DFT results

Within rev-vdW-DF2, CH3CH2O on Me-amd-precovered Rh(111) (2.5 Me-amd/nm²) (1.57 nm² cell, Me-amd: N,N'-dimethylacetamidinate) is found to have a net Bader charge of the adsorbate of -0.46 e, a ΔΦ (after minus before adsorption) of -0.07 eV and a wavenumber of the stiffest harmonic adsorbate mode of 3003 cm^-1.
adsorbed methanol on the bare (10-10) surface of ruthenium (intact molecule, surface coverage 1.09 nm^-2) was studied in r2SCAN+rVV10, where its net Bader charge of the adsorbate equals 0.04 e and its change in surface work function due to the adsorbate equals -0.79 eV.